Computed values

Formula; Symmetry; System; Method; Result
Y₂O₃; Ia3̄; bixbyite, tensile strain along [110] with the remaining stresses zero; r²SCAN; "relative change in volume ΔV/V0 under 15% tensile strain 5.1 %; relative change in volume ΔV/V0 under 17.5% tensile strain 6.0 %; relative change in volume ΔV/V0 under 20% tensile strain 6.9 %"
PtAl2; Fm-3m; fluorite-type structure, under a constant hydrostatic tension of 2 GPa, in tension along [111], other stresses relaxed, stress and strain counted from the hydrostatic state; r²SCAN; relative change in volume ΔV/V0 under 15% tensile strain 3.7 %